Simulation summary

Formula & Case & Functional & Remark & net Q$_{Bader}$/A of the bottom TiSi$_2$ [e/nm²] & Electrons lost per unit area by the TiN (Bader analysis, negative if gained) [e/nm²] & Bader-partitioned net charge per unit area of the upper TiSi$_2$ [e/nm²] \\
\hline
C54 TiSi2(001) / 7 atomic planes of Ti-terminated rock-salt TiN(111) / C54 TiSi2(001) junction & lowest layer first, 2D unit cells matched 3:7:3, largest strain 3%, 18° then 18° between close-packed rows of neighboring crystals, shortest axis a, longest axis c & DFT-r2SCAN & an idealized interface & -4.8 & 9.7 & -4.8 \\